With LAK, we obtain for trigonal SrMgZnP2 [P3m1] an E_form of -1.0 eV atom⁻¹.

Calculations on Tl2Cd3Te4 [P-3m1] with r²SCAN+rVV10 yield an E_form of -0.4 eV atom⁻¹.

Calculations on rhombohedral Hf4Ta5W10 [R3m] with r2SCAN yield an E_form of -0.1 eV atom⁻¹.

With r²SCAN+rVV10, we obtain for CuWNO6 [P-1] an E_form of -1.3 eV atom⁻¹.